DFT results

HSE06 predicts that Ba₂Au₂Sn (Immm) has a lowest optical phonon at the zone centre (negative if imaginary) of 52.41 cm⁻¹.

SevenNet-0 (machine-learned potential) gives Ga2BiAsO8 (Cmmm) a lowest optical phonon at the zone centre (negative if imaginary) of 87.88 cm⁻¹.

r2SCAN predicts that Ta2InC (P63/mmc) has a lowest optical phonon at the zone centre (negative if imaginary) of 54.23 cm⁻¹.

HSE06 predicts that Ca₄Pt (Pm3̄m) (on the lattice of Ca4Ni) has a lowest optical phonon at the zone centre (negative if imaginary) of 52.77 cm⁻¹.

PBEsol predicts that ZrAuCd₂ (P4/mmm) (on the lattice of ZrAuIn2) has a lowest optical phonon at the zone centre (negative if imaginary) of 46.81 cm⁻¹.

r2SCAN predicts that BaRh₃B₂ (P6/mmm) (-1% biaxial strain in the (0001) plane) has a lowest optical phonon at the zone centre (negative if imaginary) of 86.67 cm⁻¹.

vdW-DF-cx predicts that Sc₂S₂Se (R3̄m) has a lowest optical phonon at the zone centre (negative if imaginary) of 86.71 cm⁻¹.

r2SCAN gives AuAl (Pnma) a lowest optical phonon at the zone centre (negative if imaginary) of 44.39 cm⁻¹.

HSE03 predicts that ScInS₂ (P6₃/mmc) has a lowest optical phonon at the zone centre (negative if imaginary) of 31.25 cm⁻¹.

PBEsol predicts that Fr₂MgTe₂ (Ibam) has a lowest optical phonon at the zone centre (negative if imaginary) of 31.66 cm⁻¹, a mean electronic relative permittivity of 4.647 and a long-wavelength refractive index (mean over directions) of 2.156.

PET-OMat-S (machine-learned potential) predicts that CaAl₂S₄ (Cccm) has a lowest optical phonon at the zone centre (negative if imaginary) of 62.39 cm⁻¹, a mean lattice thermal conductivity at 300 K of 2.655 W/(m K) and a mean lattice thermal conductivity at 300 K with a single isotope of each element of 2.674 W/(m K).

PET-OMat-S (machine-learned potential) predicts that La3YS8 (P1) has a lowest optical phonon at the zone centre (negative if imaginary) of 56.43 cm⁻¹.

PBEsol gives TiCo₄Al₃ (I4/mmm) a lowest optical phonon at the zone centre (negative if imaginary) of 204.5 cm⁻¹.

GAM gives Li₂TlBiBr₆ (R3̄) a lowest optical phonon at the zone centre (negative if imaginary) of 26.10 cm⁻¹.

PBEsol gives Pb₂CdSnSe₄ (P2/m) a lowest optical phonon at the zone centre (negative if imaginary) of 33.55 cm⁻¹.

HISS gives Ti₃ReCo₂ (P4/mmm) a lowest optical phonon at the zone centre (negative if imaginary) of 114.7 cm⁻¹.

PBEsol gives Ca₃Cd₂Cu₂As₄ (P3̄m1) (on the lattice of Ca3Mg2Cu2As4) a lowest optical phonon at the zone centre (negative if imaginary) of 49.73 cm⁻¹.

PET-OMat-S (machine-learned potential) predicts that Zr₂AgAl₃ (R3̄m) has a lowest optical phonon at the zone centre (negative if imaginary) of 110.7 cm⁻¹.

PBE0 predicts that M-YTaO₄ (C2/c) (+3% uniaxial strain along [100]) has a lowest optical phonon at the zone centre (negative if imaginary) of 99.51 cm⁻¹.

PBEsol gives Ba₂ZrTiN₄ (I4̄) a lowest optical phonon at the zone centre (negative if imaginary) of 100.1 cm⁻¹, a mean electronic relative permittivity of 7.403, a long-wavelength refractive index (mean over directions) of 2.721 and a birefringence (extraordinary less ordinary index) of -0.160.

PBEsol gives Ac2SeSBr2 (P-4m2) (+1% biaxial strain in the (001) plane) a lowest optical phonon at the zone centre (negative if imaginary) of 53.29 cm⁻¹, a mean electronic relative permittivity of 5.179, a long-wavelength refractive index (mean over directions) of 2.276 and a birefringence (extraordinary less ordinary index) of -0.120.

PBEsol predicts that TiWPtAl3 (Amm2) has a lowest optical phonon at the zone centre (negative if imaginary) of 113.7 cm⁻¹.

r2SCAN gives In2Al3As5 (I-4m2) a lowest optical phonon at the zone centre (negative if imaginary) of 50.68 cm⁻¹.

HSE06 gives Pb₄Ir₂Pt₂C₃N (Fmmm) a lowest optical phonon at the zone centre (negative if imaginary) of -37.74 cm⁻¹.